Simulation summary

| Compound | Space group | Method | Net moment [μB per atom] |
|---|---|---|---|
| Y4BiTe3 | Pm-3m | r2SCAN+rVV10 | 0.00 |
| Sr8AuN4 | R-3m | r2SCAN+rVV10 | 0.00 |